## BaGaTaO5 (space group C2/c)
DFT (r2SCAN) results
energy above hull: 19 meV/atom
cohesive energy: 6.29 eV/atom
density: 6.72 g/cm³
formation energy with spin-orbit coupling: -2.908 eV/atom

## RbMoF6 (space group Immm)
r2SCAN+U results
electrons per atom (filled shells, Rb 4p): 6.0
band centre from the valence band top (filled shells, Rb 4p): -8.89 eV
electrons per atom (filled shells, Mo 4d): 3.1
band centre from the valence band top (filled shells, Mo 4d): -5.45 eV
electrons per atom (filled shells, F 2p): 5.5
band centre from the valence band top (filled shells, F 2p): -4.26 eV

## InAl2N3 (space group Cc)
hybrid DFT (HSE06) results
calculated least direct gap: 3.27 eV
calculated band gap with spin-orbit coupling: 3.21 eV

## Ca2Fe2Co3C4 (space group Fmmm)
DFT (r2SCAN) results
formation energy: 0.01 eV per atom

## K2LaYS4 (space group P2/m)
r2SCAN + spin-orbit coupling results
valence split off energy: 0.11 eV
valence spin splitting: 0.00 meV
valence spin splitting coefficient α: 0.00 eV Å
conduction spin splitting: 0.00 meV
conduction spin splitting coefficient α: 0.00 eV Å

## Bi4FeS7 (space group C2/m)
r2SCAN shifted to the HSE06 gap results
refractive index at 589 nm (at 26° from c): 3.39
refractive index at 589 nm (at 12° from a): 3.78
refractive index at 589 nm (along b): 4.19

## Y2Ge2O7 (space group P-1)
DFT (r2SCAN) results
electrons per atom (filled shells, O 2p): 5.0
band centre from the valence band top (filled shells, O 2p): -2.25 eV

## huntite-type YCr3(BO3)4
r2SCAN+U shifted to the HSE06 gap results
onset of direct absorption at 1 per μm: 5.02 eV
calculated onset above band gap: 0.20 eV
onset of direct absorption at 10 per μm: 5.40 eV
direct absorption at 589 nm: 0.00 per μm
efficiency of an ideal solar cell 0.5 μm thick by direct absorption: 0.0 %

## TiPd4Sn (space group C2/m)
DFT (r2SCAN) results
nearest neighbours (Ti–Pd): 2.75 Å
nearest neighbours (Pd–Sn): 2.76 Å

## CrNpOSe2 (space group C2/m)
DFT (r2SCAN) results
plasma frequency: 0.40 eV
rms Fermi velocity: 0.83 ×10⁵ m/s
resistivity times mean free path: 299 ×10⁻¹⁶ Ω m²
lowest plasma frequency: 0.32 eV
highest plasma frequency: 0.47 eV
resistivity times mean free path along best axis: 224 ×10⁻¹⁶ Ω m²

## Li7PuO6 (space group R3)
DFT (r2SCAN) results
energy above hull: 28 meV/atom
cohesive energy: 4.54 eV/atom
density: 4.60 g/cm³
formation energy with spin-orbit coupling: -2.326 eV/atom

## Ra3Si2B6O16 (space group P-1)
DFT (r2SCAN) results
mean Bader charge (Ra): 1.71 e
mean Bader charge (Si): 3.33 e
mean Bader charge (B): 2.43 e
mean Bader charge (O): -1.65 e